1. VS2, two-dimensional crystal, uniaxial strain of +1.5% in the sheet plane, transverse to the shortest primitive vector: PBEsol DOS within ~0.2 eV of EF 0.774 states/eV per atom, energy difference ΔE with respect to the unstrained lattice 2.023 meV per atom, uniaxial stress (tension positive) 1.435 N/m
2. 24R-SiC, uniaxially strained by +1.5% along [0001], zero transverse strain: PBEsol calculated bandgap 1.6 eV [observed: unstrained SiC (24R, R3m): band gap 2.73 eV (indirect, exciton energy gap, free-exciton binding energy not added, low temperature, optical absorption and luminescence)]
3. PbSnSSe (Pmm2), +4.5% shear deformation between [010] and [100]: r2SCAN energy difference ΔE with respect to the unstrained lattice 2.853 meV per atom, stress in shear 0.731 GPa
4. Ag2CuSn (P3m1): PBE formation energy per atom 0.1 eV per atom
5. Y2GaVO7 (Cm), -1.5% uniaxial strain along [010]: PBEsol energy difference ΔE with respect to the unstrained lattice 0.743 meV per atom, uniaxial stress (tension positive) -0.980 GPa
6. W4Se7S (Cm): GFN1-xTB (tight binding) hole effective mass (harmonic mean over directions) 1.155 m_0
7. wurtzite BeTe, under biaxial strain of -3.6% in the (0001) plane: SevenNet-l3i5 (machine-learned potential) V/N 22 Å³/atom
8. SrCaZr2O6 (I-42m): rigid-ion Morse (force field) V/N 14 Å³/atom
9. Bi2Se2Te, two-dimensional crystal, -1.5% in-plane biaxial strain: PBE calculated bandgap 1.2 eV
10. L12 Zr3Al: revPBE (remark: doubtful) avg. Fermi velocity vF 3.177 10⁵ m/s
11. Hf2Fe4InAs (R-3m): PBE V/N 14 Å³/atom
12. alpha-quartz SiO2 (P3221), -1% biaxial strain in the (0001) plane: PBE out-of-plane strain normal to (0001) 0.178 %
13. ScBiFe2O6 (R3), FM state: LAK DOS within ~0.2 eV of EF 0.569 states/eV per atom, spin polarization P close to the Fermi level -28.45 %, largest single-site spin moment (m_max) 3.936 μB
14. Ba2FeNbO6 (Amm2), under biaxial strain of +0.8% in the (001) plane: PBE V/N 14 Å³/atom
15. ZrSiC2 (P3m1): SCAN formation energy per atom -0.1 eV per atom
16. Hg2STe (P-4m2): LDA V/N 29 Å³/atom
17. KS2VO7 (P1): PBE+U V/N 15 Å³/atom
18. MnVAsP (P3m1), 6 GPa: rSCAN calculated bandgap 0.0 eV
19. Ba4Hf2ZrTiO12 (I4mm), -1% uniaxial deformation along [100]: PET-OMAD-S (machine-learned potential) V/N 14 Å³/atom
20. AlB2As3 (P-6m2), at 2 GPa: PBE+D3(BJ) dilatation ΔV/V -4.015 %
21. RbCdF3 (Pm-3m), on the lattice of CsCdF3: LDA (remark: without LO-TO splitting) highest Γ-point phonon frequency 417 cm-1
22. NbWS2Se2 (P-6m2), at 0.5 GPa: LDA calculated bandgap 0.0 eV
23. orthorhombic PtSi, under biaxial strain of +2% in the (001) plane: PBEsol unit-cell parameter a 5.696 angstrom, unit cell dimension b 3.679 angstrom, lattice parameter c 5.804 angstrom, mass per unit volume 12.18 g cm⁻³, mean distance to the closest neighbouring atom 2.426 angstrom, shortest Pt–X distance (X in the first shell) 2.426 angstrom [observed: PtSi (oP8, Pnma): a = 5.93 Å (on the paper's own axes); unstrained PtSi (MnP type, Pnma): density 12.394 g/cm³ (X-ray density)]
24. MgZrSb2 (R-3m): LDA formation energy per atom -0.4 eV per atom